Simulation summary

Calculations on layered lithium niobite with r²SCAN yield a static dielectric constant of 15. With r²SCAN, we obtain for rhombohedral Mg2ZrSnO6 (R3) a static dielectric constant of 14. Calculations on RbCr5S8 (C2/m) with r2SCAN and HSE06 yield a static dielectric constant of 12. With r2SCAN and r2SCAN+rVV10, we obtain for KAsSe2 (Cc) a static dielectric constant of 8. Calculations on monoclinic Zn2Sn2SbP3 (C2) with r2SCAN and r2SCAN+rVV10 yield a static dielectric constant of 14. Calculations on Sr2OTe (P4/nmm) with r2SCAN and r2SCAN+rVV10 yield a static dielectric constant of 12. With r2SCAN and r2SCAN+rVV10, we obtain for SnS2O6F2 (P21/c) a static dielectric constant of 11. Calculations on rhombohedral La2MgSiO6 (R-3) with r²SCAN yield a static dielectric constant of 25.